Simulation summary

Formula	Space group	Theory	Remark	Energy of mixing ΔE$_{mix}$ (reference states: Cs$_4$RbKAs$_2$ and Cs$_4$RbNaAs$_2$, both in space group P-6m2) [meV per atom]
ordered Cs$_2$Rb$_{0.5}$K$_{0.25}$Na$_{0.25}$As	Imm2, orthorhombic	OFR2	doubtful: it includes the strain energy of another functional's geometry	-0.803